Calculated properties

With PBE, we obtain for zinkosite (ZnSO4) (ε_biax = -1% in the (100) plane) a strain energy of 1.041 meV per atom and an average in-plane stress (tensile positive) of -1.016 GPa.